First-principles data

an In0.5Ga0.5As/In0.25Al0.75As0.6875Sb0.3125 heterostructure grown on InP(001) was studied in HSE06 + spin-orbit coupling, where its electron barrier from the first layer into the second equals 0.906 eV, its hole barrier from the first layer into the second equals 0.0116 eV, its calculated first layer's gap equals 0.652 eV and its calculated second layer's gap equals 1.57 eV.
a β-In0.25Ga1.75O3/β-AlGaO3 heterostructure grown on β-Ga2O3(010) was studied in a dielectric-dependent hybrid + spin-orbit coupling, where its electron barrier from the first layer into the second equals 1.29 eV, its calculated first layer's gap equals 4.85 eV and its calculated second layer's gap equals 6.12 eV.
a GaAs0.5625Sb0.4375/Al0.6875Ga0.3125As heterostructure grown on GaAs(001) was studied in HSE06 + spin-orbit coupling, where its electron barrier from the first layer into the second equals 0.0913 eV, its hole barrier from the first layer into the second equals 0.997 eV, its calculated first layer's gap equals 0.866 eV and its calculated second layer's gap equals 1.95 eV.
Within HSE06 + spin-orbit coupling, an Al0.0625Ga0.9375As0.5625Sb0.4375/In0.5Al0.0625Ga0.4375As heterostructure grown on In0.375Al0.625As(110) is found to have an electron barrier from the first layer into the second of -0.396 eV, a hole barrier from the first layer into the second of 0.350 eV, a calculated first layer's gap of 0.852 eV and a calculated second layer's gap of 0.806 eV.
Within HSE06 + spin-orbit coupling, an In0.9375Ga0.0625As/In0.6875Al0.3125As0.125P0.875 heterostructure grown on AlAs0.375Sb0.625(001) is found to have an electron barrier from the first layer into the second of 0.813 eV, a hole barrier from the first layer into the second of 0.388 eV, a calculated first layer's gap of 0.334 eV and a calculated second layer's gap of 1.53 eV.
Within HSE06 + spin-orbit coupling, InAs/AlAs0.1875Sb0.8125 on AlSb(001) is found to have an electron barrier from the first layer into the second of 1.27 eV, a hole barrier from the first layer into the second of -0.0868 eV, a calculated first layer's gap of 0.175 eV and a calculated second layer's gap of 1.36 eV.
Within HSE06 + spin-orbit coupling, a CdTe/Hg0.1875Zn0.125Cd0.6875Te heterostructure grown on CdTe(001) is found to have an electron barrier from the first layer into the second of -0.206 eV, a hole barrier from the first layer into the second of -0.125 eV, a calculated first layer's gap of 1.27 eV and a calculated second layer's gap of 0.936 eV.
a Zn0.3125Cd0.6875Se/Cd0.375Mg0.625S0.4375Se0.5625 heterostructure grown on InP(001) was studied in HSE06 + spin-orbit coupling, where its electron barrier from the first layer into the second equals 0.567 eV, its hole barrier from the first layer into the second equals 0.720 eV, its calculated first layer's gap equals 1.56 eV and its calculated second layer's gap equals 2.84 eV.
LaGaO3/NaSbO3 on SrTiO3(001) was studied in a dielectric-dependent hybrid + spin-orbit coupling (remark: this method failed a lab check: barrier for electrons), where its electron barrier from the first layer into the second equals -3.12 eV.
Ge0.875Sn0.125/Si0.1875Ge0.71875Sn0.09375 on Ge0.9Sn0.1(001) was studied in HSE06 + spin-orbit coupling, where its electron barrier from the first layer into the second equals 0.246 eV, its hole barrier from the first layer into the second equals 0.148 eV, its calculated first layer's gap equals 0.280 eV and its calculated second layer's gap equals 0.675 eV.
Within HSE06 + spin-orbit coupling, InAs/In0.25Al0.75As0.1875Sb0.8125 on In0.875Al0.125As(001) is found to have an electron barrier from the first layer into the second of 1.29 eV, a hole barrier from the first layer into the second of -0.302 eV, a calculated first layer's gap of 0.308 eV and a calculated second layer's gap of 1.30 eV.
In0.5Al0.0625Ga0.4375As/In0.125Al0.75Ga0.125As0.5625Sb0.4375 on InP(001) was studied in HSE06 + spin-orbit coupling, where its electron barrier from the first layer into the second equals 0.890 eV, its hole barrier from the first layer into the second equals -0.0968 eV, its calculated first layer's gap equals 0.742 eV and its calculated second layer's gap equals 1.53 eV.